DFT results

- Rb4RuO4 in C2/m, no. 12: MACE-MPA-0 (machine-learned potential) shear modulus (VRH average) 12.87 GPa, Hill-averaged Young's modulus 33.09 GPa, Poisson's ratio (Voigt–Reuss–Hill average) 0.285, longitudinal wave velocity of the polycrystalline aggregate 3.201 km s⁻¹, transverse sound velocity vt of the polycrystalline aggregate 1.755 km s⁻¹, θD from the mean sound velocity 206.7 K
- SrLa2HfO6 in R-3, no. 148: r2SCAN volume 16 A^3/atom